First-principles data

[TASK] O vacancy with added N near the amorphous Al2O3/amorphous InGaZnO4 interface, 1.2 Å into the amorphous Al2O3 from interface 1 (remark: one site in one model; one charge is only metastable; the glass itself may hold the carrier; includes a wider rearrangement of the stack; an unsure charge correction; the same calculation in HSE06 missed its lab check): E(+4/+3) − EV, with EV of amorphous InGaZnO4 = 0.02 eV